Calculated properties

Calculations on In2GaPSb2 in I-4m2 (-1% uniaxial deformation along [001]) with GGA-PBEsol yield an elastic strain energy of 0.458 meV atom⁻¹ and a uniaxial stress (tension positive) of -0.492 GPa.
Calculations on CdCo2SnO6 in R3 (lattice parameters set to CdTi2SnO6 values) with GGA-PBEsol yield a total magnetic moment per atom of 0.40 μB per atom.